| formula | space group | system | theory | result |
|---|---|---|---|---|
| Be2Si2AsP3 | C2 | interstitial O | the study of a defect (r²SCAN, against HSE06's band edges) | defect's formation energy in mid-gap, under the growth that favours it 3.15 eV; interstitial's formation energy in mid-gap, from its element -1.96 eV |
| Bi28Mo2O47 | P1 | Sb on Mo's site | the study of a defect (r²SCAN, against HSE06's band edges) | defect's formation energy in mid-gap, under the growth that favours it -1.74 eV |
| mercury cadmium sulfide (HgCd<sub>2</sub>S<sub>3</sub>) | Cc, monoclinic | Cu-for-Cd substitution (CuCd) | the study of a defect (r²SCAN+rVV10, against HSE06's band edges, with one trapped carrier's self-interaction removed) | defect's formation energy in mid-gap, under the growth that favours it 0.44 eV |
| nickel silicide (NiSi<sub>64</sub>) | R-3m, rhombohedral | Mg-for-Si substitution (MgSi) | the study of a defect (r²SCAN, against HSE06's band edges) | defect's formation energy in mid-gap, under the growth that favours it 2.26 eV |
| Ag<sub>2</sub>Ga<sub>2</sub>SeS<sub>3</sub> | C2, monoclinic | Ti-for-Ga substitution (TiGa) | the study of a defect (r²SCAN, against HSE06's band edges) | defect's formation energy in mid-gap, under the growth that favours it 0.74 eV; defect's formation energy in mid-gap on its cheapest site, under the growth that favours it 0.74 eV |
| indium aluminum phosphide (In<sub>2</sub>AlP<sub>3</sub>) | I-4m2, tetragonal | Ni-for-Al substitution (NiAl) | the study of a defect (r²SCAN, against HSE06's band edges) | defect's formation energy in mid-gap, under the growth that favours it 1.50 eV; defect's formation energy in mid-gap on its cheapest site, under the growth that favours it 1.50 eV |
| orthorhombic perovskite YGaO<sub>3</sub> | - | interstitial Cu atom (Cu<sub>i</sub>) | the study of a defect (r²SCAN, against HSE06's band edges) | defect's formation energy in mid-gap, under the growth that favours it 3.94 eV; mid-gap cost of interstitial Cu from its element 3.94 eV |
| K4BaTa6Si4O26 | Amm2 | Al on Si's site | the study of a defect (r²SCAN, against HSE06's band edges, with one trapped carrier's self-interaction removed) | defect's formation energy in mid-gap, under the growth that favours it 0.32 eV |
| SrSiTeO<sub>6</sub> | P312, trigonal | interstitial Au atom (Au<sub>i</sub>) | the study of a defect (r²SCAN, against HSE06's band edges) | defect's formation energy in mid-gap, under the growth that favours it 2.51 eV; mid-gap cost of interstitial Au from its element 2.51 eV |
| epsilon-Bi<sub>2</sub>O<sub>3</sub> | - | interstitial Mg atom (Mg<sub>i</sub>) | the study of a defect (r²SCAN, against HSE06's band edges) | defect's formation energy in mid-gap, under the growth that favours it 1.41 eV; interstitial's formation energy in mid-gap, from its element -2.40 eV |
| Ag2HgGeTe2S2 | C2 | Cu on Hg's site | the study of a defect (r²SCAN+rVV10, against HSE06's band edges) | defect's formation energy in mid-gap, under the growth that favours it 0.47 eV |
| C<sub>5</sub>H<sub>8</sub>O<sub>4</sub> | P2<sub>1</sub>/c, monoclinic | N-for-O substitution (NO) | the study of a defect (r²SCAN+rVV10, against HSE06's band edges) | defect's formation energy in mid-gap, under the growth that favours it 2.52 eV |
| PtN2 | Pa-3 | Ru on Pt's site | the study of a defect (r²SCAN, against HSE06's band edges) | defect's formation energy in mid-gap, under the growth that favours it 0.29 eV |
| titanium tungsten oxide (Ti<sub>3</sub>W<sub>2</sub>O<sub>12</sub>) | Pbcn, orthorhombic | interstitial Zn atom (Zn<sub>i</sub>) | the study of a defect (r²SCAN, against HSE06's band edges, with one trapped carrier's self-interaction removed) | defect's formation energy in mid-gap, under the growth that favours it -1.48 eV; interstitial's formation energy in mid-gap, from its element -2.78 eV |
| lanthanum scandium selenide (LaScSe<sub>3</sub>) | Pnma, orthorhombic | Hf-for-La substitution (HfLa) | the study of a defect (r²SCAN, against HSE06's band edges) | defect's formation energy in mid-gap, under the growth that favours it 1.19 eV |
| SiB3 | Imma | Be on Si's site | the study of a defect (r²SCAN, against HSE06's band edges) | defect's formation energy in mid-gap, under the growth that favours it 2.77 eV |